Q: What does HSE06, with r2SCAN's spin-orbit correction give for orthorhombic KCu₂NbS₄ (Ama2, orthorhombic)?
A: The computed band gap in the cell is 2.68 eV.

Q: What does HSE06, with r2SCAN's spin-orbit correction give for trigonal Cd₃Te₂S (P3m1, trigonal)?
A: The computed band gap in the cell is 0.73 eV.